Computed values

crystal & symmetry & case & theory & largest spin moment on one atom [μB] & observed \\
\hline
MnS$_{2}$ & Pnnm, orthorhombic & +4.5% biaxial strain in the (001) plane & r²SCAN & 3.069 & unstrained MnS2 (pyrite, Pa-3): ordered moment = 5 μB (for Mn) \\
As2V2O7 & P21/c & - & PBE+U & 2.680 & - \\
V2Cr2O3F9 & C2 & - & r²SCAN & 2.850 & - \\
Li$_{2}$VO$_{3}$ & Cc, monoclinic & spins ferromagnetic & PBE & 0.814 & - \\
Na$_{2}$Ni$_{2}$O$_{3}$F$_{2}$ & C2, monoclinic & - & r²SCAN & 1.840 & - \\
Cu$_{2}$MnSnO$_{4}$ & Pmn2$_{1}$, orthorhombic & - & r²SCAN & 4.430 & - \\
Mn4O3S3 & R32 & - & PBE+D2 & 3.614 & - \\
MnBi$_{2}$S$_{4}$ & - & two-dimensional (2D) nanosheet & r²SCAN & 4.338 & - \\
CrBr$_{3}$ & - & two-dimensional (2D) nanosheet, +0.5% biaxial strain in its plane & HSE06 & 2.989 & - \\
TlInCr$_{4}$O$_{9}$ & C2/m, monoclinic & - & PBE+U & 2.920 & - \\
Li2Co3VO8 & R-3m & - & r²SCAN & 0.000 & - \\
SrLa$_{2}$CoO$_{5}$ & I4/mcm, tetragonal & - & r²SCAN & 2.520 & - \\